Computed values

According to DFT-r2SCAN, YNiPtGa (P63mc) has a ratio of absorption cross-section to particle volume for a small sphere suspended in water at wavelengths of 400 to 700 nm of 24 μm²/μm³ and a ratio of absorption cross-section to particle volume for a small sphere suspended in water at wavelengths of 700 to 1350 nm of 5.7 μm²/μm³.
At the r2SCAN+rVV10 level, Bi5In5La2 (No. 12) shows a ratio of absorption cross-section to particle volume for a small sphere suspended in water at wavelengths of 400 to 700 nm of 13 μm²/μm³ and a ratio of absorption cross-section to particle volume for a small sphere suspended in water at wavelengths of 700 to 1350 nm of 3.3 μm²/μm³.
At the DFT-r2SCAN level, In2ZrMg (No. 123) shows a ratio of absorption cross-section to particle volume for a small sphere suspended in water at wavelengths of 400 to 700 nm of 13 μm²/μm³ and a ratio of absorption cross-section to particle volume for a small sphere suspended in water at wavelengths of 700 to 1350 nm of 5.6 μm²/μm³.
At the DFT-r2SCAN level, Sn5Sr (No. 71) shows a ratio of absorption cross-section to particle volume for a small sphere suspended in water at wavelengths of 400 to 700 nm of 11 μm²/μm³ and a ratio of absorption cross-section to particle volume for a small sphere suspended in water at wavelengths of 700 to 1350 nm of 2.6 μm²/μm³.
According to DFT-r2SCAN, RhRuCaGe2 (No. 119) has a ratio of absorption cross-section to particle volume for a small sphere suspended in water at wavelengths of 400 to 700 nm of 17 μm²/μm³ and a ratio of absorption cross-section to particle volume for a small sphere suspended in water at wavelengths of 700 to 1350 nm of 6.8 μm²/μm³.
At the DFT-r2SCAN level, ScLa2S3 (No. 164) shows a ratio of absorption cross-section to particle volume for a small sphere suspended in water at wavelengths of 400 to 700 nm of 46 μm²/μm³ and a ratio of absorption cross-section to particle volume for a small sphere suspended in water at wavelengths of 700 to 1350 nm of 8.5 μm²/μm³.
According to DFT-r2SCAN, IrEu4 (No. 141) has a ratio of absorption cross-section to particle volume for a small sphere suspended in water at wavelengths of 400 to 700 nm of 25 μm²/μm³ and a ratio of absorption cross-section to particle volume for a small sphere suspended in water at wavelengths of 700 to 1350 nm of 7.4 μm²/μm³.
At the DFT-r2SCAN level, PdLaGe2 (No. 71) shows a ratio of absorption cross-section to particle volume for a small sphere suspended in water at wavelengths of 400 to 700 nm of 15 μm²/μm³ and a ratio of absorption cross-section to particle volume for a small sphere suspended in water at wavelengths of 700 to 1350 nm of 5.9 μm²/μm³.
At the DFT-r2SCAN level, Zn11YGe (No. 12) shows a ratio of absorption cross-section to particle volume for a small sphere suspended in water at wavelengths of 400 to 700 nm of 8.0 μm²/μm³ and a ratio of absorption cross-section to particle volume for a small sphere suspended in water at wavelengths of 700 to 1350 nm of 2.9 μm²/μm³.
According to DFT-r2SCAN, Ga5Rh6Ta (No. 65) has a ratio of absorption cross-section to particle volume for a small sphere suspended in water at wavelengths of 400 to 700 nm of 11 μm²/μm³ and a ratio of absorption cross-section to particle volume for a small sphere suspended in water at wavelengths of 700 to 1350 nm of 5.2 μm²/μm³.
According to DFT-r2SCAN, IrRh5Nb6 (No. 71) has a ratio of absorption cross-section to particle volume for a small sphere suspended in water at wavelengths of 400 to 700 nm of 9.4 μm²/μm³ and a ratio of absorption cross-section to particle volume for a small sphere suspended in water at wavelengths of 700 to 1350 nm of 5.2 μm²/μm³.
According to DFT-r2SCAN, SnTiAu2 (No. 123) has a ratio of absorption cross-section to particle volume for a small sphere suspended in water at wavelengths of 400 to 700 nm of 12 μm²/μm³ and a ratio of absorption cross-section to particle volume for a small sphere suspended in water at wavelengths of 700 to 1350 nm of 4.8 μm²/μm³.
According to DFT-r2SCAN, YPd4Ge12 (Im-3) has a ratio of absorption cross-section to particle volume for a small sphere suspended in water at wavelengths of 400 to 700 nm of 11 μm²/μm³ and a ratio of absorption cross-section to particle volume for a small sphere suspended in water at wavelengths of 700 to 1350 nm of 4.3 μm²/μm³.
According to DFT-r2SCAN, Zn2Pt2Zr (No. 139) has a ratio of absorption cross-section to particle volume for a small sphere suspended in water at wavelengths of 400 to 700 nm of 18 μm²/μm³ and a ratio of absorption cross-section to particle volume for a small sphere suspended in water at wavelengths of 700 to 1350 nm of 5.8 μm²/μm³.
At the DFT-r2SCAN level, Sn2Cu4Zr3 (No. 189) shows a ratio of absorption cross-section to particle volume for a small sphere suspended in water at wavelengths of 400 to 700 nm of 14 μm²/μm³ and a ratio of absorption cross-section to particle volume for a small sphere suspended in water at wavelengths of 700 to 1350 nm of 4.3 μm²/μm³.
According to DFT-r2SCAN, Mg6NiAg5 (Immm) has a ratio of absorption cross-section to particle volume for a small sphere suspended in water at wavelengths of 400 to 700 nm of 13 μm²/μm³ and a ratio of absorption cross-section to particle volume for a small sphere suspended in water at wavelengths of 700 to 1350 nm of 3.5 μm²/μm³.
At the DFT-r2SCAN level, Au2Cu3Si (No. 8) shows a ratio of absorption cross-section to particle volume for a small sphere suspended in water at wavelengths of 400 to 700 nm of 19 μm²/μm³ and a ratio of absorption cross-section to particle volume for a small sphere suspended in water at wavelengths of 700 to 1350 nm of 3.6 μm²/μm³.
According to DFT-r2SCAN, Y3RuPt2InSn2 (Amm2) has a ratio of absorption cross-section to particle volume for a small sphere suspended in water at wavelengths of 400 to 700 nm of 11 μm²/μm³ and a ratio of absorption cross-section to particle volume for a small sphere suspended in water at wavelengths of 700 to 1350 nm of 7.2 μm²/μm³.
At the DFT-r2SCAN level, ZnZr2As (No. 38) shows a ratio of absorption cross-section to particle volume for a small sphere suspended in water at wavelengths of 400 to 700 nm of 14 μm²/μm³ and a ratio of absorption cross-section to particle volume for a small sphere suspended in water at wavelengths of 700 to 1350 nm of 6.0 μm²/μm³.
According to DFT-r2SCAN, Ti5CN4 (No. 166) has a ratio of absorption cross-section to particle volume for a small sphere suspended in water at wavelengths of 400 to 700 nm of 32 μm²/μm³ and a ratio of absorption cross-section to particle volume for a small sphere suspended in water at wavelengths of 700 to 1350 nm of 4.0 μm²/μm³.
At the DFT-r2SCAN level, AuAs4 (No. 14) shows a ratio of absorption cross-section to particle volume for a small sphere suspended in water at wavelengths of 400 to 700 nm of 11 μm²/μm³ and a ratio of absorption cross-section to particle volume for a small sphere suspended in water at wavelengths of 700 to 1350 nm of 5.2 μm²/μm³.
At the DFT-r2SCAN level, GaCuCa (No. 12) shows a ratio of absorption cross-section to particle volume for a small sphere suspended in water at wavelengths of 400 to 700 nm of 21 μm²/μm³ and a ratio of absorption cross-section to particle volume for a small sphere suspended in water at wavelengths of 700 to 1350 nm of 5.3 μm²/μm³.
At the DFT-r2SCAN level, SnNi2Dy6 (No. 71) shows a ratio of absorption cross-section to particle volume for a small sphere suspended in water at wavelengths of 400 to 700 nm of 18 μm²/μm³ and a ratio of absorption cross-section to particle volume for a small sphere suspended in water at wavelengths of 700 to 1350 nm of 5.7 μm²/μm³.
According to DFT-r2SCAN, ZnPd2 (No. 139) has a ratio of absorption cross-section to particle volume for a small sphere suspended in water at wavelengths of 400 to 700 nm of 23 μm²/μm³ and a ratio of absorption cross-section to particle volume for a small sphere suspended in water at wavelengths of 700 to 1350 nm of 5.5 μm²/μm³.
At the DFT-r2SCAN level, Ba2Mg6CuZn (Fm-3m) shows a ratio of absorption cross-section to particle volume for a small sphere suspended in water at wavelengths of 400 to 700 nm of 18 μm²/μm³ and a ratio of absorption cross-section to particle volume for a small sphere suspended in water at wavelengths of 700 to 1350 nm of 4.9 μm²/μm³.
At the DFT-r2SCAN level, PdRhMgY (No. 216) shows a ratio of absorption cross-section to particle volume for a small sphere suspended in water at wavelengths of 400 to 700 nm of 28 μm²/μm³ and a ratio of absorption cross-section to particle volume for a small sphere suspended in water at wavelengths of 700 to 1350 nm of 5.7 μm²/μm³.
According to DFT-r2SCAN, CuNi3Ca2P4 (No. 115) has a ratio of absorption cross-section to particle volume for a small sphere suspended in water at wavelengths of 400 to 700 nm of 25 μm²/μm³ and a ratio of absorption cross-section to particle volume for a small sphere suspended in water at wavelengths of 700 to 1350 nm of 6.9 μm²/μm³.
According to DFT-r2SCAN, ZnCa2Si (No. 11) has a ratio of absorption cross-section to particle volume for a small sphere suspended in water at wavelengths of 400 to 700 nm of 21 μm²/μm³ and a ratio of absorption cross-section to particle volume for a small sphere suspended in water at wavelengths of 700 to 1350 nm of 3.5 μm²/μm³.
According to DFT-r2SCAN, Hg3Dy (No. 194) has a ratio of absorption cross-section to particle volume for a small sphere suspended in water at wavelengths of 400 to 700 nm of 20 μm²/μm³ and a ratio of absorption cross-section to particle volume for a small sphere suspended in water at wavelengths of 700 to 1350 nm of 3.2 μm²/μm³.
At the DFT-r2SCAN level, Sc6CoP2 (P-62m) shows a ratio of absorption cross-section to particle volume for a small sphere suspended in water at wavelengths of 400 to 700 nm of 18 μm²/μm³ and a ratio of absorption cross-section to particle volume for a small sphere suspended in water at wavelengths of 700 to 1350 nm of 5.7 μm²/μm³.
At the DFT-r2SCAN level, SnAu5Ca6 (No. 71) shows a ratio of absorption cross-section to particle volume for a small sphere suspended in water at wavelengths of 400 to 700 nm of 38 μm²/μm³ and a ratio of absorption cross-section to particle volume for a small sphere suspended in water at wavelengths of 700 to 1350 nm of 4.0 μm²/μm³.
According to DFT-r2SCAN, Ir2Mg3Ca2 (No. 12) has a ratio of absorption cross-section to particle volume for a small sphere suspended in water at wavelengths of 400 to 700 nm of 23 μm²/μm³ and a ratio of absorption cross-section to particle volume for a small sphere suspended in water at wavelengths of 700 to 1350 nm of 6.0 μm²/μm³.